DFT results

rev-vdW-DF2 run on GeSb2S4 (R3m), -1.6% biaxial strain in the (0001) plane finished: V/N = 22.9 Å^3/atom